[r2SCAN+rVV10] TaRh4Al5 (P4/mmm), partner: Cu(001), face: (0 0 1): work of adhesion to Cu(001) by r2SCAN+rVV10 = 4.28 J/m²
[r2SCAN+rVV10] LaMoN3 (C2/c): work of adhesion to Cu(001) by r2SCAN+rVV10 = 1.16 J/m²
[r2SCAN+rVV10] Y3TaN4 (Cmmm): work of adhesion to Cu(001) by r2SCAN+rVV10 = 2.40 J/m²
[r2SCAN+rVV10] Fe3Co7 (C2/m): work of adhesion to Cu(001) by r2SCAN+rVV10 = 3.90 J/m², wetting ratio with Cu(001) by r2SCAN+rVV10 = 0.953